Calculated properties

crystal, symmetry, system, theory, remark, result
gas-phase reaction TiEt(NMe2)3 → Ti(NMe2)3 + Et, -, -, ωB97M-V//PBE0-D3(BJ), -, "BDE at 298 K 241.9 kJ mol⁻¹; free energy change ΔG for the reaction at 298 K, 1 bar 187 kJ mol⁻¹; free energy change ΔG for the reaction at 500 K, 1 bar 149 kJ mol⁻¹; free energy change ΔG for the reaction at 700 K, 1 bar 112 kJ mol⁻¹"
reaction Ru(cymene)(tmm)* + O* → Ru(cymene)* + CH2C(CH2)CH2O* on Ru(0001), -, "cymene: p-cymene, tmm: trimethylenemethane", harmonic transition-state theory on rev-vdW-DF2, "this method missed its lab check on barriers; the path may rise further; only an estimate, as no saddle converged", "log10(kf/s⁻¹) at 200 °C, per site at unit coverages 1.1; log10(kf/s⁻¹) at 300 °C, per site at unit coverages 3.3; log10(kf/s⁻¹) at 400 °C, per site at unit coverages 4.8; lg(k_rev/s⁻¹) at 300 °C, site-normalised, unit coverages -12.2"
polar orthorhombic (Pca21) Hf0.5Zr0.5O2 with Sc on 6.25% of the cation sites and compensating vacancies on 1.56% of the O sites, -, "(111) film at -3% biaxial strain, one quasi-random Hf15Zr15Sc2O63 cell, single domain, axis 1 the long one and 3 along the polarization as counted from fluorite", r2SCAN+rVV10, not checked against measurements, "d33,f along the film normal -3.63 pm/V"
metal-insulator-metal structure with Pt(111) electrodes and an amorphous HfO2 dielectric, -, Hf atom (bonded to 6 O at 2.04 to 2.16 Å; 2.9 Å into the amorphous HfO2 from the electrode's outer plane) in a stack, PBEsol ΔSCF on r2SCAN geometries, "atoms' shifts narrowly missed their lab check; one small model of the interface; the stack has a lower, rebuilt form; the oxide's binding energies are probably too high", "Hf 4f core-level shift relative to the free HfF4 molecule (solid BE from EF, molecular BE from E_vac) -9.85 eV"
"hydroxylated α-cristobalite SiO2(101) (single silanols, 4.9 OH/nm²)", -, "Ta atom (in C6H19N3OTa; bonded to 3 N and O, and to O of the surface) of the adsorbed product of the step O-Ta(NMe2)4* + H2O → O-Ta(NMe2)3(OH)* + HNMe2 (earlier: Ta(NMe2)5 binds at O-H and loses NMe2 as HNMe2), adsorption density 0.61 nm⁻²", HSE06 ΔSCF on r2SCAN+rVV10 geometries, not checked against measurements; the product may have lower forms; less sure for a transition metal in a compound, core-level Ta 4f7/2 binding-energy shift (relative to Ta bonded to 5 N in gaseous Ta(NMe2)5) 1.38 eV
tetragonal (P42/nmc) ZrO2 with Ce on 12.5% of the cation sites, -, "stress-free, one quasi-random Zr28Ce4O64 cell", HSE06, not checked against measurements, ⟨ε∞⟩ 4.86
porous OSG (SiCOH) with CH3/Si = 2/3 (Si27C18O45H54 cell), -, "one CO molecule, in the limiting constriction of one cell, whose centre lies 3.02 Å from the nearest atom of the undistorted network, shortest contact 2.97 Å for O···H", r2SCAN on r2SCAN+rVV10 geometries, "not checked against measurements; the glass is a bond-switching model; a lower path may be missing; the top is approximate, as no saddle converged", "bottleneck energy of the easiest permeation path through the glass, relative to the permeant in vacuum -0.03 eV; diffusion energy barrier ΔE_diff (top of the easiest pathway through the glass, with the lowest-energy site as zero) 0.04 eV"
hafnia, Pca21, "interstitial Ni (Ni_{i}) diffusion, path: the lowest for long-range travel along one line, charge 0", HSE06, not checked against measurements, "activation energy for migration 0.94 eV; activation volume for migration (positive when the barrier increases with pressure) 5.0 Å^3; rate of change of the diffusion barrier with equibiaxial tensile strain in the (001) plane -127 meV/%; change in migration barrier per unit tensile strain, uniaxial stress along [100] -86 meV/%"
aqueous [CrO3F]⁻, -, "tetrahedral, singlet", ωB97M-V/SMD//B3LYP-D4 with no outer waters, -, "Cr charge in Knizia's intrinsic atomic orbital scheme 1.47 e; q_IAO(F ligand) -0.57 e; IAO charge q(O_oxo), mean per ligand -0.63 e"
reactant complex (RC) of the oxidative addition MoI4(g) + NH3(g) → MoH(NH2)I4(g), -, triplet state, ωB97X-D3(BJ), -, ΔS with respect to the free reactants at 298 K and 1 bar -141.5 J/(mol K); Hirshfeld charge of the first reactant fragment -0.21 e; spin density summed over the first reactant's atoms 1.97
one Ru atom on free-standing monolayer GaSe with one Se vacancy in the upper face, -, where it lands from below, r2SCAN+rVV10, -, q_Bader(Ru) 0.45 e; site-projected moment of Ru (Hirshfeld scheme) 2.52 μ_B; total magnetisation 4 μ_B; d_min(Ru–Se) 2.56 Å
the gas-phase dissociation LaCl3(OH2)⁺ → LaCl2(OH2) + Cl⁺, -, -, ωB97M-V//ωB97X-D3(BJ), not checked against measurements, ΔE_diss(0 K) 8.80 eV
O vacancy with added H near the amorphous Al2O3/amorphous InGa3Zn2O8 interface, -, 0.7 angstroms inside the Al2O3 (amorphous) from interface 1, HISS, one site in one model; a lower structure may be missing; the passivant doesn't stay bonded at the defect; includes a wider rearrangement of the stack; not checked against measurements, "detachment energy of hydrogen as a free atom when the Fermi level lies at the valence band edge of amorphous InGa3Zn2O8 6.84 eV; binding energy Eb referenced to an isolated H atom, positive for a bound state, for the Fermi level at the middle of the amorphous InGa3Zn2O8 band gap 4.94 eV; binding energy of H relative to a free H atom (positive if bound), Fermi level at the CBM of amorphous InGa3Zn2O8 3.03 eV"
"aqueous-phase Si–N bond cleavage by H2O, aided by F⁻, in the SiN_x model cluster Si(NH2)2F-NHSiH3", -, "3 additional explicit water molecules, 1 M etchant, associative mechanism, second alternative to the lowest pathway found", ωB97M-V/SMD//B3LYP-D4, this method missed its lab check; ωB97M-V's Si-N barriers are far below those from measured etch rates, activation free energy at 25 °C (largest rise from the reactants or any earlier minimum) 75.9 kJ mol⁻¹
copper, Fm-3m, "B trapped at a vacancy, nearest neighbors of B: 12 Cu", r²SCAN, -, lowest of the three local vibrational mode energies of B (host atoms fixed) 13 meV; energy quantum of the second-highest of the three localised boron vibrations with the host held fixed 13 meV; vibrational quantum hν of B in a rigid host (stiffest of three modes) 13 meV
SiCl2 on Mo(110), -, -, RPBE//rev-vdW-DF2, the same calculation in rev-vdW-DF2 missed its lab check, "binding energy to the surface (negative if bound) -2.12 eV; E_form (ref. HCl(g), SiH4(g), H2(g)) -2.20 eV"
a single Ir adatom on bare MgO(100), -, -, r2SCAN+rVV10, -, shortest interatomic distance to O at the top of the lowest hopping barrier 2.46 Å; height above the topmost atom of the clean surface at the saddle point of the lowest-barrier hop 2.02 Å; QTAIM (Bader) charge at the saddle point of the lowest-barrier hop -0.29 e; Hirshfeld spin moment (absolute value) of the diffusing adatom at the top of the lowest hopping barrier 2.65 μ_B
cobalt diarsenide, Pnnm, "r²SCAN geometry, c < a < b setting", r2SCAN + Boltzmann transport with a constant mean free path, not checked against measurements, "orbital contribution to the transverse MR ratio (3-axis avg., B·λ = 100 T·nm) 0.29 %; orbital contribution to the transverse MR ratio (3-axis avg., B·λ = 1000 T·nm) 14 %; orbital LMR at B × MFP = 100 T nm (mean of three axes) 0.19 %; orbital LMR at B × MFP = 1000 T nm (mean of three axes) 11 %"
Ge–O bond rupture in GeH3-OH on reaction with HCl in aqueous medium, -, "3 extra waters included explicitly, relative to the preassociated etchant at 1 M, direct path without adduct, other than the lowest found", r2SCAN-D4/SMD//B3LYP-D4, this method missed its lab check, activation free energy at 25 °C (largest rise from the reactants or any earlier minimum) 39.1 kJ mol⁻¹
dissociation of adsorbed AlCl2 into AlCl* and Cl* on Al-terminated RuAl(100), -, -, r2SCAN+rVV10//rev-vdW-DF2, the same calculation in rev-vdW-DF2 missed its lab check, activation barrier relative to the adsorbed reactant 0.72 eV
ScAl7N8, Cm, "Mg on Al's site, an ordered alloy, on the 2a site with 4 N neighbours at a mean 1.91 Å", HSE06, not checked against measurements, luminescence band width at 300 K for capture of an electron by the defect with charge 0 0.57 eV
gas-phase dissociative ionization e⁻ + SnMe2(NH2)2 → SnMe2(NH2) + NH2⁺ + 2 e⁻, -, -, CCSD(T)//ωB97X-D3(BJ), not checked against measurements, thermochemical threshold Eth(0 K) 14.40 eV
rhodium silicide, P213, "free-standing 1.15 nm diameter [100] nanowire, longitudinal transport at 300 K, one 38-atom Rh19Si19 unit per period, from projections onto atom-centered spheres", r²SCAN, -, fraction of the ballistic conductance carried by undercoordinated atoms 68.0 %
wet chemical oxidation of the In-Sb bond in InSb (cluster model In(OH)2(H2O)-SbH2) by aqueous H2O2, -, multistep oxidation in 1 M etchant with 3 extra explicit solvent waters, r2SCAN-D4/SMD//B3LYP-D4, "this method missed its lab check; the change with temperature is unreliable; the metal has fewer neighbors than in many solids, so may react far more easily than its film; the metal may hold too few waters; ωB97M-V's barriers on metals are below measured ones", log10 of the pseudo-first-order Eyring rate constant per bond in s⁻¹ at 80 °C and 1 mol/L etchant 3.4